DFT results

DFT (r2SCAN) predicts that Y₂AuGe (#38) has an interband contribution to ε_2 at 0.5 eV of 27, an interband contribution to ε_2 at 0.75 eV of 22, an interband contribution to ε_2 at 1 eV of 19, an interband contribution to ε_2 at 1.25 eV of 16, an interband contribution to ε_2 at 1.5 eV of 20 and an interband contribution to ε_2 at 2 eV of 20.
DFT (r2SCAN) gives GaNb2S4 (Imm2) an interband contribution to ε_2 at 3 eV of 13 and an interband contribution to ε_2 at 5 eV of 12.
DFT (r2SCAN) predicts that Nb5Ru6In (P2/m) has an interband contribution to ε_2 at 0.5 eV of 83, an interband contribution to ε_2 at 0.75 eV of 55, an interband contribution to ε_2 at 1 eV of 39, an interband contribution to ε_2 at 1.25 eV of 34, an interband contribution to ε_2 at 1.5 eV of 32 and an interband contribution to ε_2 at 2 eV of 33.
DFT (r2SCAN) predicts that BaCuF₆ (#166) has an interband contribution to ε_2 at 3 eV of 2.1 and an interband contribution to ε_2 at 5 eV of 0.74.
DFT (r2SCAN) predicts that La₂Pt₃ (#43) has an interband contribution to ε_2 at 3 eV of 15 and an interband contribution to ε_2 at 5 eV of 10.
r²SCAN+rVV10 gives La₂NiBeI (#187) an interband contribution to ε_2 at 3 eV of 8.6 and an interband contribution to ε_2 at 5 eV of 5.1.
DFT (r2SCAN) predicts that Sc3AsTe2 (C2/m) has an interband contribution to ε_2 at 0.5 eV of 19, an interband contribution to ε_2 at 0.75 eV of 14, an interband contribution to ε_2 at 1 eV of 13, an interband contribution to ε_2 at 1.25 eV of 9.6, an interband contribution to ε_2 at 1.5 eV of 6.9 and an interband contribution to ε_2 at 2 eV of 5.7.
DFT (r2SCAN) gives Rh₄Zn₃Ga (#123) an interband contribution to ε_2 at 0.5 eV of 20, an interband contribution to ε_2 at 0.75 eV of 14, an interband contribution to ε_2 at 1 eV of 13, an interband contribution to ε_2 at 1.25 eV of 11, an interband contribution to ε_2 at 1.5 eV of 10 and an interband contribution to ε_2 at 2 eV of 13.
DFT (r2SCAN) gives Ru2AuZn9 (P4/mmm) an interband contribution to ε_2 at 0.5 eV of 49, an interband contribution to ε_2 at 0.75 eV of 41, an interband contribution to ε_2 at 1 eV of 32, an interband contribution to ε_2 at 1.25 eV of 38, an interband contribution to ε_2 at 1.5 eV of 32 and an interband contribution to ε_2 at 2 eV of 18.
DFT (r2SCAN) predicts that copper indium sulfide (#156) has an interband contribution to ε_2 at 3 eV of 5.5 and an interband contribution to ε_2 at 5 eV of 7.5.
DFT (r2SCAN) predicts that Pd₈Ag (#139) has an interband contribution to ε_2 at 3 eV of 9.5 and an interband contribution to ε_2 at 5 eV of 5.1.
DFT (r2SCAN) gives Ag₆ZnAl₅ (#12) an interband contribution to ε_2 at 0.5 eV of 76, an interband contribution to ε_2 at 0.75 eV of 58, an interband contribution to ε_2 at 1 eV of 40, an interband contribution to ε_2 at 1.25 eV of 30, an interband contribution to ε_2 at 1.5 eV of 22 and an interband contribution to ε_2 at 2 eV of 19.